With r²SCAN, we obtain for Ta4Cu3 (P6/mmm) an energy of formation of 0.02 eV/atom.

With r²SCAN+D4, we obtain for ZnBr2 (R-3m, No. 166) an energy of formation of -0.97 eV/atom. In experiments on ZnBr2 (I41/acd), the formation enthalpy is -328.7 kJ/mol (298 K).

With PBEsol, we obtain for K4Li3Be3BF16 (P1, No. 1) an energy of formation of -3.08 eV/atom.

With PBE, we obtain for AgLi2Ge (Fm-3m, No. 225) an energy of formation of -0.25 eV/atom.

With r²SCAN+rVV10, we obtain for LuKTe2 (R-3m, No. 166) an energy of formation of -1.57 eV/atom.

Calculations on AgBaO2 (P42/mmc, No. 131) (spin-unpolarized) with r²SCAN yield an energy of formation of -1.57 eV/atom.

With PBEsol, we obtain for CaNaP (P4/nmm, No. 129) an energy of formation of -0.80 eV/atom.

Calculations on Sn2RuHf6 (P-62m, No. 189) with r²SCAN yield an energy of formation of -0.43 eV/atom.